Calculated properties

Compound	Case	Method	Remark	Atoms-in-molecules (AIM) charge on Zr in the ground state [e]	Atoms-in-molecules (AIM) charge on Zr with the core vacancy present and its charge counted [e]
hydroxylated monoclinic ZrO<sub>2</sub>(-111) surface (4.5 bridging OH/nm²)	surface Zr atom (bonded to 6 O, and to Br of the adsorbate; 1.6 Å below the adsorbate-free surface's top heavy atom) beside intact adsorbed HBr, surface coverage 0.75 nm⁻²	r²SCAN on r²SCAN+rVV10 geometries	at best metastable, as a reacted form is lower	2.62	2.67